Calculated properties

* FeB-type MnB [Pnma]: r2SCAN ΔH_f -0.47 eV/atom [experiment: formation enthalpy -75.3 kJ/mol (orthorhombic, 298.15 K)]
* TmAgTe2 [P-3m1]: r2SCAN+rVV10 ΔH_f -1.05 eV/atom
* AgZnGaS3 [No. 122]: r2SCAN ΔH_f -0.73 eV/atom
* CsO3 [No. 14]: r2SCAN+U ΔH_f -0.79 eV/atom
* Ba4ZrN4 [No. 2]: r2SCAN ΔH_f -1.01 eV/atom
* Sr2BiRhO6 [No. 12]: r2SCAN ΔH_f -1.89 eV/atom
* Sr3Al2O6 [No. 1]: HSE06 ΔH_f -2.93 eV/atom [experiment: Sr3Al2O6 (Pa-3): formation enthalpy -3544.7 kJ/mol (298 K)]
* Ca2Mn3O8 [C2/m]: r2SCAN ΔH_f -2.52 eV/atom
* Pb2TeS [R-3m]: HSE06 ΔH_f -0.49 eV/atom
* CuNbTe2 [No. 11]: r2SCAN+rVV10 ΔH_f -0.41 eV/atom
* Ba2YInTe5 [Cmc21]: r2SCAN+rVV10 ΔH_f -1.57 eV/atom
* Pd7Se4 [No. 18]: r2SCAN ΔH_f -0.30 eV/atom
* MgAg2In3 [No. 115]: r2SCAN ΔH_f -0.09 eV/atom
* Mn3CoSi4 [No. 146]: r2SCAN ΔH_f -0.34 eV/atom
* YWN2 [No. 62]: r2SCAN ΔH_f -1.26 eV/atom
* Rb3Tl3Bi2 [No. 63]: r2SCAN ΔH_f -0.34 eV/atom
* ScTi2N3 [No. 71]: r2SCAN ΔH_f -2.01 eV/atom
* SrNi2As2 [No. 139]: r2SCAN ΔH_f -0.73 eV/atom
* Mn5Ga2Si [No. 139]: r2SCAN ΔH_f -0.21 eV/atom
* Pd5SbP [P4/mmm]: r2SCAN ΔH_f -0.47 eV/atom
* Ga4AsP3 [P-43m]: HSE06 ΔH_f -0.50 eV/atom
* BaSbSe2F [P4/nmm]: optB86b-vdW ΔH_f -1.77 eV/atom
* Pt2MnSi [Pmmm]: r2SCAN ΔH_f -0.53 eV/atom
* α-quartz BeF2: r2SCAN ΔH_f -3.50 eV/atom [experiment: formation enthalpy -1026.8 kJ/mol (quartz type, 298 K)]
* ordered Hf0.5Zr0.5W2 [No. 216]: r2SCAN ΔH_f -0.15 eV/atom
* ScInTe2 [No. 166]: HSE06 ΔH_f -0.99 eV/atom
* ZnPt3O6 [No. 65]: r2SCAN ΔH_f -0.85 eV/atom
* Ba3Au4Sn4 [No. 71]: r2SCAN ΔH_f -0.72 eV/atom
* Pb2P2S6 [No. 14]: r2SCAN+rVV10 ΔH_f -0.55 eV/atom
* BaSrZrNbO6 [No. 99]: r2SCAN ΔH_f -3.32 eV/atom
* KAgCd [No. 44]: r2SCAN ΔH_f -0.03 eV/atom
* Sr2SiS4 [No. 4]: r2SCAN ΔH_f -1.82 eV/atom